Calculated properties

With HSE06 on r2SCAN geometries, we obtain for Pmc21 MgZnO$_{2}$ doped with 2.6×10^21 cm^-3 Sb on Mg sites (12.5% substitution) (ordered alloy, periodic array of neutral dopants, at the undoped r2SCAN lattice, site symmetry m, no spin-orbit coupling) (remark: not checked against measurements; the host is distorted throughout the cell; another form is close in energy, and other methods may prefer it) a calculated minimum filled-to-empty band gap E$_{gap}$ of the doped material across the Brillouin-zone sampling points of 1.016 eV.